Calculated properties

compound; symmetry; case; functional; remark; result
Au2In3; P-3m1, No. 164; on the lattice of Ir2In3; r2SCAN+SOC; -; electronic DOS in a window of about ±0.2 eV centered on the Fermi energy 0.321 states/eV per atom
PtHgF6; R-3, No. 148; -; PBEsol+U; doubtful; direction-averaged hole mass mh (harmonic mean) 3.086 m_e
YAu2; I4/mmm, No. 139; -; LDA; -; Debye temperature ΘD from the average sound velocity 227.6 K
BaAl2SiSe6; P1, No. 1; -; r2SCAN+D3(BJ)-ATM; doubtful: it includes the strain energy of another functional's geometry; ΔHf -1.21 eV/atom
CsNa2P; R-3m, No. 166; -; LDA; -; volume 29.0 Å³ per atom
Ti2InSb3; P-4m2; -; PBEsol; without LO-TO splitting; ω_max(Γ) 245 1/cm
CoAl7; P2/m, No. 10; -; PBEsol; -; bulk modulus B0 103 GPa
ordered Sc0.5Al0.5N; P-4m2, No. 115; at 4 GPa; vdW-DF2; -; theoretical band-gap energy 2.41 eV
ZrAgIn; P63/mmc, No. 194; -; HSE12s; -; volume 20.6 Å³ per atom
Ti4Nb4Se3S; I4mm, No. 107; -; rVV10; -; "electronic DOS in a window of about ±0.4 eV centered on the Fermi energy 0.685 states/eV per atom; G_VRH 42.13 GPa; Young's modulus E in the Hill approximation 104.8 GPa; highest Gamma-point phonon wavenumber of the calculated cell 301.2 1/cm; formation energy referenced to the P4/nmm phases of TiNbSe and TiNbS 2.627 meV/atom; Hill-averaged Poisson ratio 0.244"
B4P2AsSb; Pmm2, No. 25; at 10 GPa; r2SCAN; -; "minimum optical phonon frequency ω_min at the Γ point (imaginary modes negative) 142.4 1/cm; average κL at 300 K 240.7 W/mK; κl,avg (300 K, no isotope scattering) 294.5 W/mK"
Hg2Zn3S3Te2; R3m, No. 160; -; PBEsol; -; ΔHf -0.38 eV/atom